crystal & space group & case & method & zinc heat of solution [eV] & Zn dissolution enthalpy under solute-saturated conditions [eV] & ΔV per Zn atom [Å^3] \\
\hline
CoNiSi4 & P4/mmm & dilute Zn solute & r2SCAN & 0.43 & 0.54 & 3.0 \\